cubic perovskite MoBaO3 was studied in hybrid DFT (HSE06), where its density of states within about 0.4 eV of the Fermi energy equals 0.292 states/eV per atom.
Within OFR2, a (001) slab of ZnNiAs in #129 (22.1 Å film) is found to have a density of states within about 0.2 eV of the Fermi energy of 0.522 states/eV per atom.
A (010) slab of Cu4Pt7 in #2 (13.8 Å film) was studied in vdW-DF-cx, where its E_vac − EF equals 5.21 eV.
Within DFT (r2SCAN), a (010) slab of Au3Sb2 in #55 (8.4 Å film) is found to have an E_vac − EF of 4.68 eV.
Within hybrid DFT (HSE06), a (100) slab of Al5ZrSc2 in #139 (10.2 Å film) (remark: doubtful: it includes the strain energy of another functional's geometry) is found to have a surface energy σ of 1.39 J/m^2.
Within r2SCAN+D3(BJ)-ATM, Zr8C3N4O in #166 is found to have a density of states within about 0.4 eV of the Fermi energy of 0.259 states/eV per atom.
Cd substituting for Zn (site 1 of 4) in Zn6SeTe5 in Pmm2 (1 in 12) was studied in GAM (remark: doubtful: it includes the strain energy of another functional's geometry), where its ΔE_sub equals -0.01 eV.
The (100) surface of BaPt2Al2 in P4/nmm (4.4 Å film) was studied in DFT (r2SCAN), where its surface energy σ equals 0.83 J/m^2.
Within r2SCAN+rVV10, a (11-20) slab of NiIr2Ru3 in #156 (5.4 Å film) is found to have a density of states within about 0.2 eV of the Fermi energy of 1.553 states/eV per atom.
Neutral Va(Nb) (site 1 of 3) in W3Nb5 in #123 (32-atom cell) was studied in DFT (r2SCAN), where its mean outward relaxation of the nearest neighbours around the defect equals -0.029 Å and its largest displacement of a host atom equals 0.040 Å.
Within MS0, Nb3B4 in #71 (remark: doubtful: it includes the strain energy of another functional's geometry) is found to have a ΔHf of -0.73 eV per atom.
A sheet of InSbS2Se in #11 (2 layers) was studied in HSEsol, where its electron affinity equals 4.21 eV.
Neutral P(i) in PdPS in #198 (24-atom cell) was studied in HISS, where its density of states within about 0.4 eV of the Fermi energy equals 0.307 states/eV per atom.
Pb4MgSe5 in #12 was studied in optPBE-vdW, where its mh* (harmonic average over directions) equals 0.185 mₑ.
HfNiGe2 in P4/nmm was studied in hybrid DFT (HSE06), where its density of states within about 0.2 eV of the Fermi energy equals 0.393 states/eV per atom.
PdNbHf in #129 was studied in hybrid DFT (HSE06), where its density of states within about 0.2 eV of the Fermi energy equals 0.635 states/eV per atom.
A (10-10) slab of AlYSi in #189 (12.1 Å film) was studied in DFT (LDA), where its density of states within about 0.2 eV of the Fermi energy equals 0.643 states/eV per atom.
Rh2CaP2 in #139 was studied in BEEF-vdW, where its density of states within about 0.4 eV of the Fermi energy equals 0.534 states/eV per atom.
A neutral As-on-Sb antisite (site 3 of 5) in In2Al6As3Sb5 in R3m (48-atom cell, from the pure elements) was studied in SevenNet-0+D3(BJ) (machine-learned potential), where its defect formation energy equals -0.57 eV.
Within DFT (r2SCAN), a neutral W vacancy (6-fold site) in W3B2 in P4/mbm (30-atom cell) is found to have a mean outward relaxation of the nearest neighbours around the defect of -0.047 Å and a largest displacement of a host atom of 0.081 Å.
Pd3VTi5 in #42 was studied in DFT (PBEsol), where its mean atomic volume equals 15.2 Å^3/atom.
Within DFT (r2SCAN), neutral Al(Cu) (next to 3 Ag and 9 Cu) in Al3Cu2Ag3 in #156 (32-atom cell) is found to have a density of states within about 0.4 eV of the Fermi energy of 0.290 states/eV per atom.
Within HSE06+D3(BJ), H(O) (site 1 of 3) in SO3 in #14 (1 in 24) is found to have a calculated width of the largest electronic gap close to EF of 3.418 eV, a calculated electronic gap between occupied and empty levels of 2.758 eV, a net spin magnetisation per cell of 1 μB and a highest spin magnetic moment among all atomic sites of 0.216 μB.
Within DFT (PBEsol), V2MoO6 in P42/mnm is found to have a mean atomic volume of 9.9 Å^3/atom.
Neutral Va(Pb) (site 2 of 2) in Pb2NaKBr6 in #146 (30-atom cell) was studied in DFT (r2SCAN), where its mean outward relaxation of the nearest neighbours around the defect equals 0.061 Å and its largest displacement of a host atom equals 1.899 Å.
The (100) surface of Fe5Pt5Pd2 in C2/m (18.1 Å film) was studied in DFT (r2SCAN) (remark: doubtful: it includes the strain energy of another functional's geometry), where its surface energy σ equals 2.11 J/m^2.
Within DFT (LDA), a (100) slab of ordered CdS0.5Se0.5 in #59 (3.9 Å film) is found to have an ionization potential of 5.54 eV.
Within DFT (r2SCAN), SrCaAuAg in F-43m is found to have a density of states within about 0.2 eV of the Fermi energy of 0.682 states/eV per atom, a ⟨vF⟩ of 6.426 10⁵ m/s, a modulus of rigidity (Hill average) of 16.06 GPa, a VRH-averaged elastic modulus E of 42.74 GPa, a C11 of 64.30 GPa and a C12 of 30.94 GPa.
Within DFT (PBEsol), a (10-10) slab of BiCuYb in #186 (15.9 Å film) is found to have a surface energy σ of 1.08 J/m^2.
Neutral Va(Si) (next to 6 Ni and 3 Ti) in NiTiSi in #189 (27-atom cell) was studied in hybrid DFT (HSE06), where its density of states within about 0.4 eV of the Fermi energy equals 0.409 states/eV per atom.
SnAg6Sb in #187 was studied in r2SCAN+rVV10, where its ΔHf equals 0.02 eV per atom.
Within DFT (r2SCAN), a neutral Cu interstitial in BaCu2O3 in Cmmm (36-atom cell, from the pure elements) is found to have a defect formation energy of 0.85 eV.